First-principles data

4H-SiC (11-20) covered by a-SiO2, slab 3 of 3
functional: r2SCAN+rVV10
remark: an idealized interface; not checked against measurements
inverse areal capacitance of the interface with ions held fixed: 6.2 m²/F
additional equivalent oxide thickness (EOT) with clamped ions: 2.2 Å

MoN (10-10) covered by PbZrO3 (001) (distorted by relaxation)
functional: r2SCAN+rVV10
remark: an idealized interface; this method failed its lab check
inverse areal capacitance of the interface with ions held fixed: 0.0 m²/F
additional equivalent oxide thickness (EOT) with clamped ions: 0.0 Å

Ag (110) covered by triclinic HfZrO4 (101)
functional: r2SCAN+rVV10
remark: an idealized interface; this method failed its lab check
inverse areal capacitance of the interface with ions held fixed: 2.1 m²/F
additional equivalent oxide thickness (EOT) with clamped ions: 0.7 Å

Ta (100) covered by HfO2 (010) [Pbca]
functional: r2SCAN+rVV10
remark: an idealized interface; this method failed its lab check
inverse areal capacitance of the interface with ions held fixed: -2.6 m²/F
additional equivalent oxide thickness (EOT) with clamped ions: -0.9 Å

Fe (110) covered by ZrSiO4 (110)
functional: r2SCAN+rVV10
remark: an idealized interface; this method failed its lab check
inverse areal capacitance of the interface with ions held fixed: -1.6 m²/F
additional equivalent oxide thickness (EOT) with clamped ions: -0.5 Å